Computed values

- Au$_{3}$CoLa$_{4}$ (P4/mmm): r²SCAN+SOC magnetic anisotropy constant 0.38 MJ/m³, magnetic anisotropy energy 0.50 meV per magnetic atom
- Mn$_{2}$Se$_{3}$S (Pm): r²SCAN+SOC magnetic anisotropy constant 0.55 MJ/m³, magnetic anisotropy energy 0.21 meV per magnetic atom, magnetic anisotropy field 2.4 T, magnetic hardness parameter 1.43, bound on the energy product 67 kJ/m³
- NiFeY$_{2}$C (P4/mmm): r²SCAN+SOC magnetic anisotropy constant 0.11 MJ/m³, magnetic anisotropy energy 0.058 meV per magnetic atom
- Al$_{2}$CuIr$_{2}$CrZr$_{2}$ (P$\bar{4}$m2): r²SCAN+SOC magnetic anisotropy constant 1.36 MJ/m³, magnetic anisotropy energy 1.1 meV per magnetic atom, magnetic anisotropy field 12 T, magnetic hardness parameter 4.71, bound on the energy product 15 kJ/m³
- Rh$_{2}$MnZr$_{3}$ (P4/mmm): r²SCAN+SOC magnetic anisotropy constant 0.20 MJ/m³, magnetic anisotropy energy 0.13 meV per magnetic atom
- Ag3MnS4 (I-42m): r²SCAN+SOC magnetic anisotropy constant 0.089 MJ/m³, magnetic anisotropy energy 0.097 meV per magnetic atom
- Ni2RhAu (P4/mmm): r²SCAN+SOC magnetic anisotropy constant 0.71 MJ/m³, magnetic anisotropy energy 0.079 meV per magnetic atom, magnetic anisotropy field 3.2 T, magnetic hardness parameter 1.69, bound on the energy product 63 kJ/m³
- YCrTaO6 (P-31c): r²SCAN+SOC magnetic anisotropy constant -0.19 MJ/m³, magnetic anisotropy energy -0.13 meV per magnetic atom
- M'-gadolinium orthotantalate: r²SCAN+SOC magnetic anisotropy constant 0.032 MJ/m³, magnetic anisotropy energy 0.015 meV per magnetic atom
- Co2ZnGa2 (P4/mbm): r²SCAN+SOC magnetic anisotropy constant -0.16 MJ/m³, magnetic anisotropy energy -0.032 meV per magnetic atom
- Co$_{2}$La$_{2}$Ge$_{2}$N (C2/m): r²SCAN+SOC magnetic anisotropy constant 0.11 MJ/m³, magnetic anisotropy energy 0.044 meV per magnetic atom, magnetic anisotropy field 1.3 T, magnetic hardness parameter 1.71, bound on the energy product 10 kJ/m³
- Zn$_{3}$AuCo$_{2}$ (Cmmm): r²SCAN+SOC magnetic anisotropy constant 0.18 MJ/m³, magnetic anisotropy energy 0.045 meV per magnetic atom, magnetic anisotropy field 1.0 T